First-principles data

Janus monolayer of SnS-type SnGeSe$_2$ with the GeSe half above and the SnSe half below, uniform ferroelectric switching at fixed lattice constants, s = path length over every atom by r2SCAN+rVV10 (remark: not checked against measurements) → E(s = 0.18 Å) − E$_{initial}$ 42.0 meV per 4-atom cell, E(s = 0.4 Å) − E$_{initial}$ 132.3 meV per 4-atom cell, E(s = 0.64 Å) − E$_{initial}$ 134.0 meV per 4-atom cell, E(s = 0.84 Å) − E$_{initial}$ 146.0 meV per 4-atom cell, E(s = 1.02 Å) − E$_{initial}$ 217.2 meV per 4-atom cell, E(s = 1.25 Å) − E$_{initial}$ 288.3 meV per 4-atom cell